Computed values

r²SCAN ΔSCF predicts that a Zn atom (with a share of the trapped electrons; neighbours O at 1.88, 2.14 and 2.14 Å; nearest metal In at 2.60 Å; 3.89 Å from the defect) at an O vacancy holding one H (charge -1; as H on metal; the missing O was bonded to 1 In and 2 Ga; nearest metals Ga at 1.6 Å, In at 2.3 Å, Ga at 2.6 Å, Zn at 3.5 Å and Ga at 3.5 Å) in low-density a-InGaZnO₄ (ρ = 5.53 g/cm³) (remark: not checked against measurements; a learned potential made the glass; metals trap two of the electrons, and in HSE06 such forms are almost never as stable as charge +1; includes a lasting rearrangement of the glass; without the cell's charged background, about 0.2 eV higher per unit of positive charge) has a core-level Zn 2p binding-energy shift (relative to its element's mean in the defect-free film) of 0.01 eV.